Calculated properties

Compound, Symmetry, System, Functional, Remark, Unpaired electrons (charge 0), Unpaired electrons (charge -1)
triclinic Ag10Si4O13, P-1, "Al substitutional on Si, Wyckoff position 2i (0.22, 0.58, 0.75)", r2SCAN with HSE06 band edges, further charges may be stable, 1, 0.00